First-principles data

* diffusion of the interstitial H along the Σ3 (111)[1-10] symmetric tilt grain boundary in CsCl-type IrAl: DFT-r2SCAN (remark: not checked against measurements) point-defect segregation energy from bulk IrAl (negative if exothermic) -1.62 eV